hydrogenated amorphous silicon carbonitride (SiCN:H) with 39% H (modelled as Si36N22C28H54), reaction Si-N + NH3 → Si-NH2 + H-N of one molecule with one Si-N bond, at one 1.72 Å bond picked as typical, with the attacked Si bonded to 3 N and 1 C, and the leaving N to 1 H and 2 Si at angles of 118° and 128° to the bond | transition-state theory on r2SCAN+rVV10 (remark: not checked against measurements; the glass is a bond-switching model; other bonds change too; the highest of 2 saddles; rough, as the saddle's unstable mode wasn't resolved; no tunnelling or back reaction) | log10(A/s⁻¹) at 25 °C (ZPE term included in A) 11.6 | log10 rate coefficient (s⁻¹, molecule already at the bond, 400 °C) -8.4 | reaction rate per bond at 400 °C in equilibrium with a gas reservoir at 1 bar (log10 of the value in s⁻¹) -18.5 | log10(A/s⁻¹) at 400 °C (ZPE term included in A) 11.4 | log10 rate coefficient (s⁻¹, molecule already at the bond, 900 °C) -0.1 | reaction rate per bond at 900 °C in equilibrium with a gas reservoir at 1 bar (log10 of the value in s⁻¹) -8.8
densified non-crystalline SiO2, reaction Si-O + H2O → Si-OH + H-O of one molecule with one Si-O bond, attack on Si bonded to 4 O, cleaving one 1.64 Å bond to O that bridges 2 Si at 123°, site chosen for low product energy | transition-state theory on r2SCAN+rVV10 (remark: not checked against measurements; the glass is a bond-switching model; no tunnelling or back reaction) | log10(A/s⁻¹) at 25 °C (ZPE term included in A) 15.0 | log10 rate coefficient (s⁻¹, molecule already at the bond, 400 °C) 7.1 | reaction rate per bond at 400 °C in equilibrium with a gas reservoir at 1 bar (log10 of the value in s⁻¹) -1.7 | log10(A/s⁻¹) at 400 °C (ZPE term included in A) 14.0 | log10 rate coefficient (s⁻¹, molecule already at the bond, 900 °C) 9.7 | reaction rate per bond at 900 °C in equilibrium with a gas reservoir at 1 bar (log10 of the value in s⁻¹) 1.1
porous OSG (SiCOH) network of composition Si27C18O45H54 with three Si atoms for every two methyl groups, reaction Si-O + HBr → Si-Br + H-O of one molecule with one Si-O bond, for one representative 1.62 Å Si–O bond, attacked Si coordinated by 3 O and 1 C, leaving O by 2 Si, Si–O–Si angle 141° | transition-state theory on r2SCAN+rVV10 (remark: not checked against measurements; the glass is a bond-switching model; rough, as the saddle's unstable mode wasn't resolved; no tunnelling or back reaction) | log10(A/s⁻¹) at 25 °C (ZPE term included in A) 10.4 | log10 rate coefficient (s⁻¹, molecule already at the bond, 400 °C) 0.3 | reaction rate per bond at 400 °C in equilibrium with a gas reservoir at 1 bar (log10 of the value in s⁻¹) -4.4 | log10(A/s⁻¹) at 400 °C (ZPE term included in A) 11.0 | log10 rate coefficient (s⁻¹, molecule already at the bond, 900 °C) 5.0 | reaction rate per bond at 900 °C in equilibrium with a gas reservoir at 1 bar (log10 of the value in s⁻¹) -0.4
a-SiC:H with 42 at.% H (modeled as Si40C44H60), reaction Si-CH3 + NH3 → Si-NH2 + CH4 of one molecule with one Si-CH3 bond, at one 1.86 Å bond picked for a low product, with the attacked Si bonded to 4 C, and the leaving C to 3 H and 1 Si at angles of 107°, 113° and 114° to the bond | transition-state theory on r2SCAN+rVV10 (remark: not checked against measurements; the glass is a bond-switching model; no tunnelling or back reaction) | log10(A/s⁻¹) at 25 °C (ZPE term included in A) 13.7 | log10 rate coefficient (s⁻¹, molecule already at the bond, 400 °C) -6.3 | reaction rate per bond at 400 °C in equilibrium with a gas reservoir at 1 bar (log10 of the value in s⁻¹) -17.6 | log10(A/s⁻¹) at 400 °C (ZPE term included in A) 12.8 | log10 rate coefficient (s⁻¹, molecule already at the bond, 900 °C) 1.6 | reaction rate per bond at 900 °C in equilibrium with a gas reservoir at 1 bar (log10 of the value in s⁻¹) -8.0